formula & space group & case & theory & remark & net magnetic moment [μB/atom] \\
\hline
orthorhombic MnPt$_{5}$ & Cmmm & - & SCAN+rVV10 & - & 0.9 \\
tetragonal Nb$_{2}$MoCo & P4/mmm & - & HSE06 & - & 0.4 \\
cubic trimanganese silicide (Mn$_{3}$Si) & Fm-3m & uniaxial [001] strain of -1.2% & HSE06 & - & 0.8 \\
Rb2V2Br5Cl & Amm2 & - & WC & not the ground state & 0.6 \\
FeC2N2S2 & C2/m & +1.5% uniaxial strain along [100] & r2SCAN & not the ground state & 0.6 \\
orthorhombic Rb$_{2}$CuBr$_{3}$Cl & Amm2 & cell parameters taken from Rb$_{2}$AgBr$_{3}$Cl & LDA & - & 0.0 \\
trigonal CaIr$_{2}$O$_{6}$ & P-31m & - & LDA & - & 0.2 \\
monoclinic Li$_{3}$CrMo$_{2}$O$_{6}$ & C2/m & - & vdW-DF-cx & not the ground state & 0.1 \\
tetragonal Cu$_{2}$SiO$_{4}$ & I-42d & under biaxial strain of +1.6% in the (001) plane, other dimensions fixed & r2SCAN & doubtful: two programs disagree under PBEsol & 0.3 \\
orthorhombic vanadium(IV) selenide (VSe$_{2}$) & Pnma & cell parameters taken from HfSe$_{2}$ & HSE06 & - & 0.8 \\
trigonal Ir$_{2}$Ni & P-3m1 & uniaxial [11-20] strain of +1% & HSE06 & - & 0.3 \\
Co3Ga2Ge & Cmmm & - & r2SCAN & - & 0.3 \\